Q: What does r2SCAN give for the Ta3Co4Be7Si(110) surface in No. 225?
A: The surface energy is 2.79 J m-2.

Task: estimate the the study of a defect (r²SCAN+rVV10, against HSE06's band edges, with one trapped carrier's self-interaction removed) result for Be on Al's site in AlRhBr2Cl4 in P-1.
Answer: dopant formation energy at mid-gap 1.56 eV

Task: estimate the r2SCAN result for Ni3In2Sb in No. 191.
Answer: bulk modulus K 118 GPa

Task: estimate the r2SCAN result for L12 Pt3Sn in No. 221 (rich: Pt).
Answer: γ_surf for the energetically favoured termination of the easiest face under Pt-richest conditions 1.38 J m-2 and work function of the most stable termination of the lowest-energy facet under the most Pt-rich conditions 5.21 eV

Task: estimate the r2SCAN result for LaNi2Si2O in No. 139.
Answer: volume per atom 14.5 Å^3/atom

Q: What does HSE06 give for Ag8Ga7MoTe4S12 in P1?
A: The calculated Eg is 1.04 eV.

Task: estimate the G₀W₀@r²SCAN (with r²SCAN's spin-orbit coupling added) result for RuSiAsP in No. 62.
Answer: calculated Eg^dir (G0W0+SOC) 1.09 eV and calculated ΔEg (direct minus fundamental, SOC-corrected G0W0) 0.12 eV

Task: estimate the LDA result for La3RuPt2In3 in No. 189.
Answer: bulk modulus K 105 GPa

Q: What does r2SCAN give for W3Ni4Pt2 in No. 63?
A: The total magnetic moment per atom is 0.00 μB per atom.

Q: What does r2SCAN give for Ti6Pd16Si7 in Fm-3m?
A: The volume per atom is 14.7 Å^3/atom.

Q: What does r²SCAN, with faces that a learned potential relaxed and DFT didn't give for GdSc3S6 in No. 176?
A: The E_form of a 5 nm particle from MLFF-relaxed slabs not re-relaxed in DFT is -2.050 eV/atom.

Q: What does r²SCAN, against HSE06's band edges give for H_{i} in CuCd2AlTe4 in No. 121?
A: The defect donor level below the conduction band edge is 0.90 eV, the EA − EV is 0.89 eV, the distance of the deepest charge transition level from the closer band edge is 0.89 eV and the H⁺ interstitial formation energy at the valence band edge is 0.99 eV.

Task: estimate the r2SCAN result for MnAuHg in No. 129.
Answer: total magnetic moment per atom 1.50 μB per atom

Q: What does HSE06 give for KEuF4 in No. 62?
A: The calculated lowest direct bandgap is 4.98 eV.

In the lab, GeSe (Pnma) shows a formation enthalpy of -50.3 kJ/mol, or -0.26066 eV/atom (298.15 K).
Task: estimate the r²SCAN+rVV10 result for GeSe in No. 63.
Answer: E_form -0.16 eV/atom

Task: estimate the a fit to the RPA's screening (on r²SCAN's bands) result for LiAcMo6Se6S2 in P1.
Answer: inverse screening radius 1.34 Å⁻¹